β-tin Si [I41/amd] / GGA-PBEsol / unit cell dimension a 4.770 Å / unit-cell edge length c 2.643 Å